Computed values

Ca3Pt8In (Cm), Sc substituting for Ca (next to 4 Ca and 12 Pt), 1 in 9; DFT (PBEsol); substitutional energy 0.14 eV
OII-HfO2, W-for-Hf substitution, 1 in every 8 substituted; DFT-LDA (remark: doubtful: it includes the strain energy of another functional's geometry); substitutional energy 7.09 eV
Ca3ZnAl3Sn2 (P31m), In-for-Sn substitution, 1 in every 12 substituted; PET-MAD-S 1.6 (machine-learned potential); substitutional energy 0.37 eV
Ag4In5 (C2/m), Pb-for-In substitution (10-fold site), 1 in every 15 substituted; PET-OMAD-S (machine-learned potential); substitutional energy 0.08 eV
BaLaTi2O6 (P4/mmm), Y-for-Ba substitution, 1 in every 4 substituted; DFT (r2SCAN); substitutional energy 1.03 eV
Zr2TiIn (P4/mmm), Nb-for-Zr substitution, 1 in every 16 substituted; PET-MAD-S 1.6 (machine-learned potential); substitutional energy 0.33 eV
Th2S2SeH2, Bi substituting for Se in a sheet, 1 in 4; r2SCAN+D4; substitutional energy 4.07 eV
K2SiAs2 (Ibam), S-for-As substitution, 1 in every 12 substituted; r2SCAN+D3(BJ)-ATM; substitutional energy -0.12 eV